First-principles data

sodium copper selenide (NaCuSe) (space group P4/nmm), copper-site cadmium ($\mathrm{Cd_{Cu}}$), 1/8 substitution by MACE-MPA-0 (machine-learned potential) → substitution energy 0.38 eV